DFT results

Formula  System  Method  Remark  Energy of the pre-reaction complex relative to the gas-phase molecule and the bare glass [eV]
amorphous Si4O5N2  reaction Si-O + H2 → Si-H + H-O of one molecule with one Si-O bond, at one 1.62 Å bond picked as typical, with the attacked Si bonded to 3 O and 1 N, and the leaving O to 2 Si at an angle of 124° to the bond  rev-vdW-DF2 on r²SCAN+rVV10 geometries  not checked against measurements; a learned potential made the glass  -0.05
organosilicate glass (SiCOH) with one methyl group to three Si (modelled as Si30C10O55H30)  reaction Si-CH3 + HBr → Si-Br + CH4 of one molecule with one Si-CH3 bond, at one 1.84 Å bond picked for a low transition state, with the attacked Si bonded to 3 O and 1 C, and the leaving C to 3 H and 1 Si at angles of 111°, 111° and 111° to the bond  PBE0-D3(BJ) on r²SCAN+rVV10 geometries  not checked against measurements; the glass is a bond-switching model  -0.41
OSG (SiCOH) with one methyl group per Si atom (modeled as Si22C22O33H66)  reaction Si-CH3 + CH3OH → Si-OCH3 + CH4 of one molecule with one Si-CH3 bond, scission of a representative 1.84 Å bond, with 3 O and 1 C around the attacked silicon and 3 H and 1 Si around the leaving carbon, whose other bonds lie 110°, 111° and 113° from it  PBE0-D3(BJ) on r²SCAN+rVV10 geometries  not checked against measurements; the glass is a bond-switching model  -0.19
hydrogen-free silicon oxycarbide glass with 9 atomic percent carbon (simulated as Si42C10O64)  reaction Si-O + HBr → Si-Br + H-O of one molecule with one Si-O bond, single typical site: bond length 1.63 Å, Si under attack with 4 O neighbors, departing O with 2 Si neighbors and a bond angle of 134°  r²SCAN+rVV10  not checked against measurements; the glass is a bond-switching model  -0.40
amorphous phase of TiSi2O6  reaction Si-O + H2O → Si-OH + H-O of one molecule with one Si-O bond, for cleavage of one 1.64 Å bond chosen for its low final-state energy, with attack on Si bound to 4 O and the leaving O bridging 1 Si and 1 Ti at 140°  rev-vdW-DF2 on r²SCAN+rVV10 geometries  not checked against measurements; a learned potential made the glass; other bonds change too; the search is unsure in glasses with a metal  -0.99